Simulation summary

K2Hg(CN)4 in Fd-3m; AM05; theoretical smallest direct gap 5.94 eV